Computed values

tetragonal CuAl2 (copper dialuminide) [I4/mcm], Mn-F pair (Mn on Cu's site and interstitial F), θ structure, 96-site cell, d = 3.31 Å, 1 host atom neighbouring both, F with 2 Al neighbours | r2SCAN (remark: the functionals find different magnetic states) | magnetic moment on the Mn atom: 2.80 μB | magnetic moment on the F atom: 0.00 μB
hexagonal Ti2AlN [P63/mmc], vacancy-assisted manganese migration, substitutional on the Al site, paired with V_Al | PBEsol on r2SCAN geometries | local magnetic moment on Mn in the transition state: 3.05 μB
Re [P63/mmc], Mn on Re's site | optB86b-vdW on r2SCAN geometries | magnetic moment on the Mn atom: 1.39 μB
cubic GaP (gallium phosphide) [F-43m], Mn on Ga's site at the coherent twin boundary on (111), twinned by rotation, not reflection, net charge -1 | r2SCAN (VASP) | magnetic moment of Mn at the site nearest the fault plane: 4.14 μB | magnetic moment of the manganese atom at a site remote from the fault plane: 4.14 μB
hexagonal Ru (ruthenium) [P63/mmc], solute Mn on the (0001) surface, unreconstructed stepped (01-19) surface, terraces averaging 10.5 Å in width between alternating A- and B-type steps, substitutional Mn on a first-layer Ru site at the bottom of the A-type step (close-packed, square microfacet), 1 Mn per 8.1 Å of step length | PBEsol | magnetic moment on the Mn atom: 2.7 μB